DFT results

GeSSe, sheet
functional: DFT-PBE
remark: doubtful
ionization energy: 6.29 eV

Hf$_2$S$_3$Se, 2D form
functional: RPBE
ionization energy: 6.06 eV

HfSn3Se6S2, sheet, +0.75% biaxial strain in its plane
functional: PBE0@PBE
ionization energy: 7.02 eV

indium(II) selenide, 2D form, in-plane uniaxial ε = +0.8%, ⊥ shortest lattice translation
functional: DFT (r2SCAN)
ionization energy: 6.21 eV